Relaxed structures from a DFT study of the gas-phase ligand exchange MoCp2Cl2 + AlH3 → MoHCpCl2 + AlH2Cp

They can include metastable forms and fragments. Learned potentials proposed many of the starting structures.

A free molecule (5 C, 2 Cl, 6 H and 1 Mo atoms, triplet), relaxed in ωB97X-D3(BJ):
14
pbc="F F F"
Mo 0.386 -0.8 -0.781
C -1.363 0.484 0.078
H -2.38 0.356 -0.291
C -0.371 1.325 -0.481
H -0.495 1.971 -1.351
C 0.835 1.162 0.283
H 1.785 1.661 0.093
C 0.58 0.22 1.309
H 1.301 -0.144 2.041
C -0.769 -0.219 1.167
H -1.274 -0.937 1.81
Cl -0.421 -1.306 -2.866
Cl 2.481 -1.695 -1.038
H -0.295 -2.078 0.026

A free molecule (5 C, 2 Cl, 6 H and 1 Mo atoms, singlet), relaxed in ωB97X-D3(BJ):
14
pbc="F F F"
Mo 0.825 -0.724 0.388
C 0.127 1.427 -0.053
H 0.725 2.281 0.264
C 0.304 0.675 -1.247
H 1.026 0.884 -2.037
C -0.651 -0.405 -1.231
H -0.783 -1.16 -2.006
C -1.403 -0.3 -0.027
H -2.172 -0.992 0.314
C -0.908 0.814 0.704
H -1.268 1.147 1.675
Cl 0.672 -2.984 0.682
Cl 3.057 -0.299 0.626
H 0.449 -0.364 1.946

An intermediate (1 Al, 10 C, 2 Cl, 13 H and 1 Mo atoms, singlet), relaxed in ωB97X-D3(BJ):
27
pbc="F F F"
Mo 0.124 0.795 0.525
C -1.876 -1.7 -0.966
H -2.068 -2.75 -1.208
C -1.11 -0.789 -1.761
H -0.476 -1.069 -2.605
C -1.348 0.524 -1.308
H -1.109 1.442 -1.842
C -2.241 0.432 -0.175
H -2.687 1.274 0.352
C -2.575 -0.918 0.01
H -3.233 -1.31 0.786
C 1.854 -0.081 -0.577
H 1.76 -0.911 -1.271
C 2.19 -0.2 0.81
H 2.336 -1.133 1.35
C 2.321 1.1 1.353
H 2.493 1.335 2.401
C 2.035 2.034 0.338
H 1.982 3.112 0.466
C 1.744 1.316 -0.869
H 1.504 1.767 -1.829
Cl -0.404 1.258 2.761
Cl -0.713 3.058 0.167
Al -0.35 -2.123 0.456
H -1.022 -2.982 1.609
H -0.023 -0.723 1.331
H 0.894 -2.759 -0.304
